HSE06 predicts that a niobium-for-gallium substitution in ordered Ga<sub>0.125</sub>Al<sub>0.875</sub>N (Cm) (chemically ordered alloy) has an emission bandwidth at 300 K for hole capture by a center of charge +1 of 0.64 eV.
HSE06 predicts that Na on Al's site in InAlP2 (P-4m2) has a PL band width W(300 K) for electron capture by the -1 state of 0.32 eV.